First-principles data

HSE06 with spin–orbit coupling predicts that B replacing Si in atomic plane 1 of the interface between amorphous Ti0.50Si0.50 and Si (site 5, coordinated to 1 Ti and 4 Si, wide sample 6) has an E_seg relative to the bulk of -0.85 eV and a Φ_Bn shift of 0.107 eV.